Computed values

When Al2 Lu1 O6 Sc1 in I-42m is calculated with GGA-PBEsol, the lowest zone-centre optic mode frequency (negative when imaginary) is -250.2 cm^-1.
We ran GGA-PBEsol on Au2AgSn in P-6m2 and found that its bulk resistivity × MFP, c direction is 9.677 10⁻¹⁶ Ω m².
We ran GFN1-xTB (tight binding) on beta-trisilicon tetranitride (under biaxial strain of +0.75% in the (0001) plane) and found that its conduction-band effective mass is 1.24 m₀. When Si3N4 (amorphous) is measured, the electron mass is 0.5 m_e (film, approximate value).
When Br1 P1 W4 in P4mm is calculated with GGA-PBE (remark: doubtful: it includes the strain energy of another functional's geometry), the ΔH_f is 0.1 eV per atom.